Simulation summary

compound  system  functional  remark  result
In-Ga-Zn oxide (amorphous, 1:1:4 metal atomic ratio)  O atom (bonded to 1 In and 3 Zn; 2.99 Å from the defect) at an O vacancy (charge 0; the missing O was bonded to 1 Ga and 3 Zn; nearest metals Zn at 1.5 Å, Ga at 1.6 Å, Zn at 2.2 Å, Zn at 2.6 Å and Zn at 2.8 Å)  r2SCAN  not checked against measurements; a learned potential made the glass; includes a lasting rearrangement of the glass; with the core hole its sign may differ  ΔE_B(O 1s, initial state) with respect to the pristine-film O average -0.01 eV; change in the atom's initial-state O 1s binding energy on introducing the defect 0.22 eV
amorphous In-Ga oxide (In:Ga = 1:1)  O atom (neighbours Ga at 2.00 Å (which has 4 O), Ga at 2.12 Å (5 O), In at 2.21 Å (5 O), In at 2.32 Å (6 O); 2.07 Å from the defect) at an O vacancy (charge +1; the missing O was bonded to 3 In and 1 Ga; nearest metals Ga at 2.1 Å, In at 2.1 Å, In at 2.3 Å, In at 2.5 Å and Ga at 3.3 Å)  HSE06 on r2SCAN geometries  not checked against measurements; a learned potential made the glass; this form is never the stable one in HSE06  isotropic ¹⁷O hyperfine constant a_iso -70.8 MHz; smallest-magnitude principal value of the ¹⁷O hyperfine tensor -61.8 MHz; intermediate-magnitude principal value of the ¹⁷O hyperfine tensor -62.5 MHz; principal ¹⁷O hyperfine coupling constant of largest magnitude -88.1 MHz
gaseous TaHF3  name: trifluorohydridotantalum  ωB97M-V//ωB97X-D3(BJ)  -  ΔE_relax (cation, neutral geometry → cation geometry) -0.88 eV; ΔE for anion relaxation from the neutral equilibrium structure -0.74 eV
CNH on the Si/Ti-terminated (0001) surface of Ti5Si3  -  optB88-vdW//rev-vdW-DF2  the same calculation in rev-vdW-DF2 missed its lab check; the program warned about an electronic state  reaction energy to form it from the gases CH4, NH3 and H2 0.15 eV
bare α-Al2O3(1-102)  recoil ejection of O from the surface, kick along the outward normal to the O atom, which has 3 O-Al bonds to the surface and is outermost, 1.22 nm² cell at 0 K  r2SCAN molecular dynamics  not checked against measurements  estimated kinetic energy remaining in the outward motion of O once free of the surface, given a recoil of 11.69 eV 0.26 eV; estimated kinetic energy remaining in the outward motion of O once free of the surface, given a recoil of 13.66 eV 2.76 eV
bare tungsten(110)  reaction Hf(NMe2)4 → Hf(NMe2)3* + NMe2* (Hf(NMe2)4 = tetrakis(dimethylamido)hafnium) at a full inhibitor layer of chlorotrimethylsilane (bound by SiMe3Cl → SiC3H9* + Cl*; 2.0 per nm²), lateral cell area: 1.48 nm²  optB88-vdW//r2SCAN+rVV10  not checked against measurements; a product has no bond to the surface, and might desorb; the inhibitors move aside, over an unknown barrier  final-state energy with products adsorbed, relative to reactants at infinite separation -1.28 eV
thermal ALD of Ir on Ir(111) from IrH(PF3)4, then CH3CH(CH3)OH  doses: 10 Pa for 2 s then 100 Pa for 10 s, with 5 s purges  a mean-field microkinetic model on optB88-vdW//rev-vdW-DF2 (worse than guessing on published processes)  this model missed its lab check; no growth of Ir; that may be false, as this functional puts deposition too far uphill  net GPC (Ir, 100 °C) 0.011 atoms/nm²; net GPC (Ir, 400 °C) 0.013 atoms/nm²
amorphous HfO2 with 6.7 OH per nm²  reaction ZrCl4 → ZrCl3* + Cl*, 1.19 nm² cell  optB88-vdW//r2SCAN+rVV10  not checked against measurements; one patch of a glass that a learned potential made  final-state energy with products adsorbed, relative to reactants at infinite separation -2.07 eV
a-Ga-Zn-O (cation ratio Ga:Zn = 2:1)  Ga atom (neighbours O at 1.79, 1.84 and 1.85 Å; H at 1.60 Å; nearest metal Ga at 2.83 Å; 1.6 Å from the defect) at interstitial H (charge -1; as H on metal; nearest metals Ga at 1.6 Å, Zn at 1.8 Å, Ga at 2.9 Å, Ga at 3.2 Å and Zn at 3.2 Å)  HSE06 on r2SCAN geometries  such values missed their lab check; a learned potential made the glass; usually not the lowest form at this charge; includes a lasting rearrangement of the glass  gallium-71 quadrupolar coupling C_Q -10.1 MHz; electric-field-gradient (EFG) asymmetry η 0.54
Nd-doped, O-deficient tetragonal Hf0.5Zr0.5O2 (P42/nmc) with Nd on 12.5% of cation sites and compensating vacancies on 3.12% of O sites  fully relaxed Hf14Zr14Nd4O62 supercell, one special quasi-random structure  PBEsol  not checked against measurements  smallest pseudocubic lattice constant 5.123 Å; intermediate edge length of the pseudocubic cell 5.127 Å; longest edge of the pseudocubic cell 5.159 Å
low-density a-InGaZnO4 (ρ = 5.53 g/cm³)  H atom (neighbours In at 1.72 Å (which has 4 O); nearest O at 2.66 and 2.71 Å) at interstitial H (charge -1; as H on metal; nearest metals In at 1.7 Å, Ga at 2.9 Å, In at 2.9 Å, Ga at 3.4 Å and Ga at 3.5 Å)  r2SCAN  such values missed their lab check, which had only other elements; a learned potential made the glass; usually not the lowest form at this charge; includes a lasting rearrangement of the glass  C_Q(²H) 0.062 MHz; electric-field-gradient (EFG) asymmetry η 0.02
Cl/Ru(0001) at a coverage of 1.3 atoms/nm²  recoil ejection of Cl from the surface, Cl recoil perpendicular to and away from the surface, outermost site, 3 Cl–Ru surface bonds, cell area 0.76 nm², 0 K  r2SCAN molecular dynamics  not checked against measurements  estimated kinetic energy remaining in the outward motion of Cl once free of the surface, given a recoil of 4.048 eV 0.11 eV; estimated kinetic energy remaining in the outward motion of Cl once free of the surface, given a recoil of 5.756 eV 1.83 eV